1. lead lanthanum sulfide PbLa₂S₄ [I-42d, tetragonal], (211) slab: r2SCAN+rVV10 surface energy 0.80 J/m²
2. VPdB₅P₆O₂₆(001) surface [P2, monoclinic]: r2SCAN surface energy 1.09 J/m²
3. niobium nickel germanide Nb₄NiGe [I422, tetragonal], (301) slab, treated as non-magnetic: r2SCAN surface energy 2.63 J/m²
4. Sn₂PbGeTe₄(100) surface [Pm, monoclinic]: r2SCAN+rVV10 surface energy 0.26 J/m²